Q: What does PBEsol give for YTiNb2Ge2 (P4mm) (on the lattice of YScNb2Ge2)?
A: The electronic DOS in a window of about ±0.2 eV centered on the Fermi energy is 0.862 states/eV per atom, the ħω_p (directional average) is 3.123 eV, the ωp (basal plane) is 3.295 eV, the ωp ∥ c is 2.745 eV, the ⟨ρλ⟩ (orientational average) is 16.09 10⁻¹⁶ Ω m² and the ab-plane ρ × λ is 14.46 10⁻¹⁶ Ω m².